DFT results

Crystal	Symmetry	System	Functional	Remark	Result	experiment
BeCo2Si (110) surface	Fm-3m	7.5 Å thick film	GGA-PBEsol	-	surface formation energy 2.65 J/m²	-
θ-Al2O3 (001) surface	C2/m	10.9 Å thick film	r2SCAN+D4	doubtful: it includes the strain energy of another functional's geometry	surface formation energy 1.90 J/m²	Al2O3 (phase not stated): mean surface energy 0.905 J/m² (polycrystal)
alpha-GeTe	R3m	(11-20) surface, 8.4 Å film	GGA-PBE	-	electron affinity χ 4.07 eV	GeTe (R3m): electron affinity 4.2 eV (2e+20 carriers per cm³, from Al-Al2O3-GeTe junction, tunnelling)
In3AlNP3	Amm2	-	AM05	-	theoretical band gap 0.00 eV	-
alpha-Ti (0001) surface	-	18.3 Å thick film	GGA-PBEsol	-	work function Φ 4.52 eV	work function 4.45 eV (hcp, (0001) face)
rock-salt YSb (001) surface	Fm-3m	9.2 Å thick film	GGA-PBE	-	DOS within ~0.2 eV of EF 0.137 states/eV per atom	-
Sn4GeS3Te2	R3m	-	GGA-PBEsol	-	atomic volume 25.6 Å3/atom	-
Bi2O2Se (100) surface	I4/mmm	3.9 Å thick film	GGA-PBEsol	-	mean distance to the closest neighbouring atom 2.265 Å; extent of the slab's atomic coordinates along the surface normal 1.960 Å; shortest interatomic distance 2.095 Å	-